First-principles data

formula  functional  remark  activation barrier from the separately adsorbed reactants [eV]
reaction of adsorbed cyclo[C(C(C)(CH3))CHCHC(CH2)CHCH] with adsorbed O to adsorbed cyclo[C(C(C)(CH3))CHCC(CH2)CHCH] and OH on Ru(0001)  rev-vdW-DF2  this method missed its lab check  1.80
conversion of adsorbed MoHO2Br and adsorbed hydrogen into adsorbed MoO2Br and adsorbed H2 on Mo(110)  rev-vdW-DF2  this method missed its lab check  1.17